Computed values

CdGeFe4O8 in F-43m was studied in MACE-MPA-0 (machine-learned potential) (remark: doubtful: the cell and its end members may not have kept one structure), where its GeFe2O4–CdFe2O4 mixing energy (Fd-3m endmembers as reference) equals 67.94 meV atom⁻¹.